Simulation summary

## Ca2LaTaN4 (Pmn21)
r²SCAN results
mean electron mass: 1.10 m_e